Calculated properties

r2SCAN gives hydrogen interstitial in low-density a-InGaZnO$_4$ with a density of 4.75 g cm⁻³ (q = -1, hydroxyl, r(O–Zn) = 1.90 Å, r(O–In) = 2.12 Å, r(H···O) = 1.73 Å for the next-nearest O) (remark: a learned potential made the glass; this method's wavenumbers just missed their lab check) an ω(O-H), harmonic stretch of 3160 cm^-1, an oxygen–hydrogen bond length of 0.992 angstrom and a Bader net charge on hydrogen of 0.63 e.